First-principles data

Ir(111) surface with a 1/4 ML (2×2) oxygen overlayer in fcc hollow sites, B atom (bonded to 3 Cl, and to O of the surface) of intact adsorbed BCl3, at a coverage of 0.98/nm²; RPBE ΔSCF on r²SCAN+rVV10 geometries (remark: its lab check passed, but had no case like this; partly dissociated, with a bond stretched by over 18%; a bond of the surface opens); B 1s core-level binding energy relative to EF (calibrated against one experimental peak) 191.32 eV
clean (-111)-oriented monoclinic HfO2 surface, B atom (bonded to 4 H and B; one of 2 alike) of intact adsorbed B2H6, at a coverage of 0.76/nm²; r²SCAN ΔSCF on r²SCAN+rVV10 geometries (remark: its lab check passed, but had no case like this; at best metastable, as a reacted form is lower); binding energy Eb of the boron 1s level with respect to the vacuum level of the surface without adsorbates (calibrated to one measured line) 196.04 eV
(111)-oriented CoSi2 with a bare surface ending in the atomic planes Si, Co, Si, B atom (in B2H5; bonded to 3 H and B, and to Si and Co of the surface) of reacted B2H6 (split into B2H5 (on Co and Si) and H (on Co)), at a coverage of 0.91/nm²; RPBE ΔSCF on r²SCAN+rVV10 geometries (remark: its lab check passed, but had no case like this; other products may be lower); B 1s core-level binding energy relative to EF (calibrated against one experimental peak) 190.00 eV
surface-hydroxylated (0001) α-Al2O3 (areal density of bridging OH = 15.3 nm⁻²), B atom (in BCl; bonded to Cl, and to 2 O of the surface) of the adsorbed product of the step O-H* + O-BCl2* → (O)2BCl* + HCl (earlier: BCl3 binds at O-H and loses Cl as HCl), at a coverage of 0.73/nm²; HSE06 ΔSCF on r²SCAN+rVV10 geometries (remark: its lab check passed, but had no case like this; the product may have lower forms); binding energy Eb of the boron 1s level with respect to the vacuum level of the surface without adsorbates (calibrated to one measured line) 196.66 eV
amorphous SiO2 with 4.1 OH per nm², B atom (in BF2; bonded to 2 F, and to O of the surface) of reacted BF3 (split into BF2 (on O) and F (on Si)), coverage 0.69 per nm²; r²SCAN ΔSCF on r²SCAN+rVV10 geometries (remark: its lab check passed, but had no case like this; one small patch, and a learned potential made the glass; the surface is metastable, as it has a lower form; other products may be lower); binding energy Eb of the boron 1s level with respect to the vacuum level of the surface without adsorbates (calibrated to one measured line) 200.68 eV
clean Ru(0001), B atom (in BCl2; bonded to 2 Cl, and to 3 Ru of the surface) of the adsorbed product of the step BCl3 → BCl2* + Cl*, at a coverage of 0.99/nm²; r²SCAN ΔSCF on r²SCAN+rVV10 geometries (remark: its lab check passed, but had no case like this; the product may have lower forms); B 1s core-level binding energy relative to EF (calibrated against one experimental peak) 190.09 eV
clean Rh(111), B atom (bonded to 3 Cl, and to Rh of the surface) of intact adsorbed BCl3, at a coverage of 1.01/nm²; RPBE ΔSCF on r²SCAN+rVV10 geometries (remark: its lab check passed, but had no case like this; at best metastable, as a reacted form is lower); B 1s core-level binding energy relative to EF (calibrated against one experimental peak) 191.21 eV
bare amorphous InGaZnO4, B atom (bonded to 3 Cl, and to O of the surface) of intact adsorbed BCl3, coverage 0.86 per nm²; HSE06 ΔSCF on r²SCAN+rVV10 geometries (remark: its lab check passed, but had no case like this; one small patch, and a learned potential made the glass; partly dissociated, with a bond stretched by over 18%; at best metastable, as a reacted form is lower); binding energy Eb of the boron 1s level with respect to the vacuum level of the surface without adsorbates (calibrated to one measured line) 199.00 eV
NH2/NH-terminated β-Si3N4(0001) with 6.0 NH2 nm⁻² and 6.0 NH nm⁻², B atom (in B2H5; bonded to 3 H and B, and to N of the surface; one of 2 alike) of the adsorbed product of the step N-H* + B2H6 → N-B2H5* + H2, at a coverage of 0.67/nm²; HSE06 ΔSCF on r²SCAN+rVV10 geometries (remark: its lab check passed, but had no case like this; the product may have lower forms); binding energy Eb of the boron 1s level with respect to the vacuum level of the surface without adsorbates (calibrated to one measured line) 193.50 eV
OH/H-terminated Ge(100)-(2×1) (one of each per dimer, all OH on the same side of the dimer row), B atom (in BCl2; bonded to 2 Cl, and to O of the surface) of the adsorbed product of the step O-H* + BCl3 → O-BCl2* + HCl, at a coverage of 0.78/nm²; HSE06 ΔSCF on r²SCAN+rVV10 geometries (remark: its lab check passed, but had no case like this; the product may have lower forms; less sure, as electrons probably drifted into a level that the hole pulls down); binding energy Eb of the boron 1s level with respect to the vacuum level of the surface without adsorbates (calibrated to one measured line) 197.26 eV
bare (100)-oriented silicon surface with asymmetric dimers in a primitive (2×2) pattern, B atom (in B2H6; bonded to 4 H) of reacted B2H6 (rearranged), at a coverage of 0.85/nm²; r²SCAN ΔSCF on r²SCAN+rVV10 geometries (remark: its lab check passed, but had no case like this; other products may be lower); binding energy Eb of the boron 1s level with respect to the vacuum level of the surface without adsorbates (calibrated to one measured line) 194.24 eV